Calculated properties

Within PET-MAD-S 1.6 (machine-learned potential), Sc2TaC2 (space group C2/c) is found to have a G_VRH of 102.3 GPa, a modulus of elasticity (Hill average) of 239.4 GPa, an isotropic Poisson ratio (VRH) of 0.170, an aggregate compressional wave velocity VP of 6.212 km/s, a polycrystalline transverse sound velocity of 3.916 km/s and a Debye temperature from elastic wave velocities of 524.0 K.

orthorhombic ZrSc₂Pt₃Cd₃ (space group Amm2, orthorhombic) was studied in r²SCAN+D3(BJ), where its average DOS within approximately ±0.2 eV of the Fermi level equals 0.722 states/eV per atom.

C4H9PO4S (space group Pc) was studied in r²SCAN+D3(BJ), where its mh* (harmonic average over directions) equals 1.753 mₑ.

Cu3InO6 (space group Cmmm) was studied in DFT-r2SCAN, where its average DOS within approximately ±0.2 eV of the Fermi level equals 0.168 states/eV per atom, its degree of spin polarisation around EF equals -33.11 % and its maximum spin magnetic moment on a single atom equals 0.893 Bohr magnetons.

Within BEEF-vdW, orthorhombic LaAu (space group Pnma, orthorhombic) is found to have an average volume per atom of 28.6 Å³/atom.

Within DFT-HSE06, monoclinic Nb₄Mo₈IrRh₃ (space group Cm, monoclinic) is found to have a theoretical energy gap of 0.00 eV.

tetragonal TaMoCo₅Cu (space group P4/mmm, tetragonal) was studied in DFT (LDA), where its theoretical energy gap equals 0.00 eV.

MoC (space group P63/mmc) was studied in PET-OMat-S (machine-learned potential), where its B0 equals 336 GPa.